Hf4N3 [R3m], dilute Sb solute | r2SCAN | heat of solution of Sb on Hf's site: 1.04 eV | heat of solution of Sb on Hf's site at saturation: 1.92 eV | change of volume by one atom of Sb on Hf's site: 7.1 Å³